First-principles data

We ran LDA on polar orthorhombic (Pca21) ZrO2 with Tm on 12.5% of the cation sites and compensating vacancies on 3.12% of the O sites (stress-free, one quasi-random Zr28Tm4O62 cell, single domain, axis 1 the long one and 3 along the polarization as counted from fluorite) (remark: not checked against measurements; the polar phase is strongly distorted) and found that its elastic constant C44 is 59 GPa, its elastic constant C55 is 69 GPa and its elastic constant C66 is 90 GPa. We ran HSE06 on La,Mo-codoped polar orthorhombic HfO2 (Pca2₁) with 6.25% La and 3.12% Mo on the cation sites (fully relaxed, one Hf29La2MoO64 special quasirandom structure (SQS), single-domain, x_1 along the long axis and x_3 along P, with P referenced to fluorite) (remark: not checked against measurements) and found that its elastic constant C44 is 86 GPa, its elastic constant C55 is 63 GPa and its elastic constant C66 is 105 GPa. When cerium-doped ZrO2 in the polar Pca2_1 phase, Ce on 18.8% of cation sites (fully relaxed, one Zr26Ce6O64 special quasirandom structure (SQS), single-domain, x_1 along the long axis and x_3 along P, with P referenced to fluorite) is calculated with r²SCAN (remark: not checked against measurements), the elastic constant C44 is 75 GPa, the elastic constant C55 is 65 GPa and the elastic constant C66 is 95 GPa. We ran r²SCAN on polar orthorhombic (Pca21) Hf0.5Zr0.5O2 with La on 6.25% of the cation sites and F on 3.12% of the anion sites (stress-free, one quasi-random Hf15Zr15La2O62F2 cell, single domain, axis 1 the long one and 3 along the polarization as counted from fluorite) (remark: not checked against measurements) and found that its elastic constant C44 is 84 GPa, its elastic constant C55 is 75 GPa and its elastic constant C66 is 112 GPa. When titanium-doped ZrO2 in the polar Pca2_1 phase, Ti on 6.25% of cation sites ((111)-oriented film, ε = -2% (biaxial), one Zr30Ti2O64 special quasirandom structure, monodomain, x1 along the long cell axis, x3 along P referenced to fluorite) is calculated with PBEsol (remark: not checked against measurements), the elastic constant C44 is 82 GPa, the elastic constant C55 is 91 GPa and the elastic constant C66 is 128 GPa. We ran r²SCAN on the polar Pca2₁ phase of ZrO2 with 9.38 cat.% Be and compensating vacancies on 4.69% of O sites (fully relaxed, one Zr29Be3O61 special quasirandom structure (SQS), single-domain, x_1 along the long axis and x_3 along P, with P referenced to fluorite) (remark: not checked against measurements; a more distorted form of the stress-free polar phase is lower) and found that its elastic constant C44 is 64 GPa, its elastic constant C55 is 64 GPa and its elastic constant C66 is 81 GPa. When aluminum- and gadolinium-doped Pca2_1 ZrO2 with the two dopants on 6.25% and 6.25% of the cation sites respectively and 3.12% of the O sites vacant for charge compensation (fully relaxed, one Zr28Al2Gd2O62 special quasirandom structure (SQS), single-domain, x_1 along the long axis and x_3 along P, with P referenced to fluorite) is calculated with r²SCAN (remark: not checked against measurements; a more distorted form of the stress-free polar phase is lower), the elastic constant C44 is 70 GPa, the elastic constant C55 is 46 GPa and the elastic constant C66 is 91 GPa. When titanium-doped Hf0.5Zr0.5O2 in the polar Pca2_1 phase, Ti on 6.25% of cation sites ((001)-oriented film, ε = 0% (biaxial), one Hf15Zr15Ti2O64 special quasirandom structure, monodomain, x1 along the long cell axis, x3 along P referenced to fluorite) is calculated with LDA (remark: not checked against measurements), the elastic constant C44 is 89 GPa, the elastic constant C55 is 93 GPa and the elastic constant C66 is 135 GPa. When the polar Pca2₁ phase of ZrO2 with 3.12 cat.% Mg and compensating vacancies on 1.56% of O sites ((111)-oriented film, ε = +1% (biaxial), one Zr31MgO63 special quasirandom structure, monodomain, x1 along the long cell axis, x3 along P referenced to fluorite) is calculated with r²SCAN (remark: not checked against measurements), the elastic constant C44 is 76 GPa, the elastic constant C55 is 64 GPa and the elastic constant C66 is 101 GPa. We ran r²SCAN on polar orthorhombic (Pca21) HfO2 with Al on 3.12% of the cation sites and Nb on 3.12% of the cation sites (stress-free, one quasi-random Hf30AlNbO64 cell, single domain, axis 1 the long one and 3 along the polarization as counted from fluorite) (remark: not checked against measurements) and found that its elastic constant C44 is 92 GPa, its elastic constant C55 is 86 GPa and its elastic constant C66 is 127 GPa. We ran r²SCAN+rVV10 on Y,V-codoped polar orthorhombic ZrO2 (Pca2₁) with 9.38% Y and 9.38% V on the cation sites (fully relaxed, one Zr26Y3V3O64 special quasirandom structure (SQS), single-domain, x_1 along the long axis and x_3 along P, with P referenced to fluorite) (remark: not checked against measurements; the polar phase is strongly distorted) and found that its elastic constant C44 is 51 GPa, its elastic constant C55 is 16 GPa and its elastic constant C66 is 59 GPa. We ran PBEsol on polar orthorhombic (Pca21) Hf0.75Zr0.25O2 with Sc on 6.25% of the cation sites and compensating vacancies on 1.56% of the O sites (stress-free, one quasi-random Hf23Zr7Sc2O63 cell, single domain, axis 1 the long one and 3 along the polarization as counted from fluorite) (remark: not checked against measurements) and found that its elastic constant C44 is 82 GPa, its elastic constant C55 is 83 GPa and its elastic constant C66 is 119 GPa. When polar orthorhombic Hf0.5Zr0.5O2 containing Ge on 6.25% of cation sites and uncompensated V_O on 1.56% of O sites (fully relaxed, one Hf15Zr15Ge2O63 special quasirandom structure (SQS), single-domain, x_1 along the long axis and x_3 along P, with P referenced to fluorite) is calculated with LDA (remark: not checked against measurements), the elastic constant C44 is 78 GPa, the elastic constant C55 is 83 GPa and the elastic constant C66 is 117 GPa. We ran r²SCAN+rVV10 on the polar Pca2₁ phase of Hf0.5Zr0.5O2 with 9.38 cat.% Ba and compensating vacancies on 4.69% of O sites (fully relaxed, one Zr15Hf14Ba3O61 special quasirandom structure (SQS), single-domain, x_1 along the long axis and x_3 along P, with P referenced to fluorite) (remark: not checked against measurements; a more distorted form of the stress-free polar phase is lower) and found that its elastic constant C44 is 76 GPa, its elastic constant C55 is 62 GPa and its elastic constant C66 is 79 GPa. When polar orthorhombic (Pca21) ZrO2 with Bi on 6.25% of the cation sites and compensating vacancies on 1.56% of the O sites (stress-free, one quasi-random Zr30Bi2O63 cell, single domain, axis 1 the long one and 3 along the polarization as counted from fluorite) is calculated with PBEsol (remark: not checked against measurements), the elastic constant C44 is 77 GPa, the elastic constant C55 is 74 GPa and the elastic constant C66 is 105 GPa. We ran HSE06 on polar orthorhombic ZrO2 (Pca2₁) with N on 6.25% of anion sites, charge-compensated by vacancies on 3.12% of O sites (0 GPa, relaxed Zr32O58N4 supercell, single domain, 1-axis on the long axis, 3-axis on the polarization vector as defined from cubic fluorite) (remark: not checked against measurements; the polar phase is strongly distorted; a more distorted form of the stress-free polar phase is lower) and found that its elastic constant C44 is 76 GPa, its elastic constant C55 is 67 GPa and its elastic constant C66 is 95 GPa. We ran PBEsol on polar orthorhombic (Pca21) Hf0.5Zr0.5O2 with Zn on 3.12% of the cation sites and compensating vacancies on 1.56% of the O sites ((001) film at -2% biaxial strain, one quasi-random Zr16Hf15ZnO63 cell, single domain, axis 1 the long one and 3 along the polarization as counted from fluorite) (remark: not checked against measurements) and found that its elastic constant C44 is 81 GPa, its elastic constant C55 is 87 GPa and its elastic constant C66 is 131 GPa. When Pca2_1 ZrO2 with 12.5 cat.% Y filling consecutive cation layers one by one along the a axis and compensating V_O on 3.12% of O sites (0 GPa, relaxed Zr28Y4O62 supercell, single domain, 1-axis on the long axis, 3-axis on the polarization vector as defined from cubic fluorite) is calculated with PBEsol (remark: not checked against measurements; the polar phase is strongly distorted), the elastic constant C44 is 64 GPa, the elastic constant C55 is 59 GPa and the elastic constant C66 is 83 GPa. When polar orthorhombic (Pca21) ZrO2 with Ga on 12.5% of the cation sites and F on 6.25% of the anion sites (stress-free, one quasi-random Zr28Ga4O60F4 cell, single domain, axis 1 the long one and 3 along the polarization as counted from fluorite) is calculated with r²SCAN (remark: not checked against measurements), the elastic constant C44 is 73 GPa, the elastic constant C55 is 37 GPa and the elastic constant C66 is 79 GPa. We ran PBEsol on polar orthorhombic (Pca21) ZrO2 with Ca on 3.12% of the cation sites and compensating vacancies on 1.56% of the O sites ((001) film at -2% biaxial strain, one quasi-random Zr31CaO63 cell, single domain, axis 1 the long one and 3 along the polarization as counted from fluorite) (remark: not checked against measurements) and found that its elastic constant C44 is 80 GPa, its elastic constant C55 is 85 GPa and its elastic constant C66 is 124 GPa. We ran LDA on gadolinium- and scandium-doped Pca2_1 ZrO2 with the two dopants on 3.12% and 3.12% of the cation sites respectively and 1.56% of the O sites vacant for charge compensation (fully relaxed, one Zr30GdScO63 special quasirandom structure (SQS), single-domain, x_1 along the long axis and x_3 along P, with P referenced to fluorite) (remark: not checked against measurements) and found that its elastic constant C44 is 80 GPa, its elastic constant C55 is 84 GPa and its elastic constant C66 is 117 GPa. We ran LDA on Pca2₁ ZrO2 with Ge on 12.5% of cation sites, the dopants filling neighbouring cation planes one after another along a (0 GPa, relaxed Zr28Ge4O64 supercell, single domain, 1-axis on the long axis, 3-axis on the polarization vector as defined from cubic fluorite) (remark: not checked against measurements) and found that its elastic constant C44 is 85 GPa, its elastic constant C55 is 74 GPa and its elastic constant C66 is 114 GPa. We ran PBEsol on polar orthorhombic (Pca21) ZrO2 with Ga on 3.12% of the cation sites and F on 1.56% of the anion sites (stress-free, one quasi-random Zr31GaO63F cell, single domain, axis 1 the long one and 3 along the polarization as counted from fluorite) (remark: not checked against measurements) and found that its elastic constant C44 is 76 GPa, its elastic constant C55 is 77 GPa and its elastic constant C66 is 114 GPa. We ran r²SCAN on polar orthorhombic (Pca21) Hf0.5Zr0.5O2 with Al on 6.25% of the cation sites and compensating vacancies on 1.56% of the O sites ((111) film at +1% biaxial strain, one quasi-random Hf15Zr15Al2O63 cell, single domain, axis 1 the long one and 3 along the polarization as counted from fluorite) (remark: not checked against measurements) and found that its elastic constant C44 is 72 GPa, its elastic constant C55 is 41 GPa and its elastic constant C66 is 87 GPa.